First-principles data

Crystal; Space group; Method; Result
AlPt₂O₆; Pnnm, No. 58; r²SCAN; "partial DOS of Pt 5d states at EF per eV and Pt atom 0.63; partial DOS of Al 3p states at EF per eV and Al atom 0.016; partial DOS of O 2p states at EF per eV and O atom 0.39"
Ni₂LaSbAs; P4/nmm, No. 129; r²SCAN; partial DOS of As 4p states at EF per eV and As atom 0.18
Tb₂B₂C₃; Cmmm, No. 65; r²SCAN; "partial DOS of Tb 5d states at EF per eV and Tb atom 0.30; partial DOS of B 2p states at EF per eV and B atom 0.049; partial DOS of C 2p states at EF per eV and C atom 0.065"
ZnRh₂NiC; P4/mmm, No. 123; r²SCAN; "partial DOS of Ni 3d states at EF per eV and Ni atom 0.21; partial DOS of Rh 4d states at EF per eV and Rh atom 0.16; partial DOS of Zn 3d states at EF per eV and Zn atom 0.002; partial DOS of C 2p states at EF per eV and C atom 0.044"